CHCHCHCHCHCH on Co(0001)
functional: rev-vdW-DF2
shortest bond from adsorbate C to surface Co: 1.89 Å
longest C-C bond length within the adsorbate: 1.46 Å

CH3CCHCCH2(ads) on CoAl(110) with Al/Co termination
functional: rev-vdW-DF2
shortest bond from adsorbate C to surface Co: 1.92 Å
shortest bond from adsorbate C to surface Al: 2.17 Å
longest C-C bond length within the adsorbate: 1.52 Å

CH3C(CH3)NC(CH3)N(ads) on CoSi(100) with Co/Si termination
functional: rev-vdW-DF2
shortest bond from adsorbate C to surface Co: 2.16 Å
shortest bond from adsorbate N to surface Co: 1.89 Å
shortest bond from adsorbate N to surface Si: 1.76 Å
longest C-C bond length within the adsorbate: 1.51 Å
longest C-N bond length within the adsorbate: 1.36 Å

SiIOC(CH3)(CHC(CH3)(O)) on the Co/Si-terminated CoSi2(110) surface
functional: rev-vdW-DF2
shortest bond from adsorbate C to surface Co: 2.10 Å
shortest bond from adsorbate O to surface Si: 1.72 Å
shortest bond from adsorbate C to surface Si: 1.94 Å
shortest bond from adsorbate Si to surface Co: 2.17 Å
shortest bond from adsorbate Si to surface Si: 2.42 Å
longest C-C bond length within the adsorbate: 1.51 Å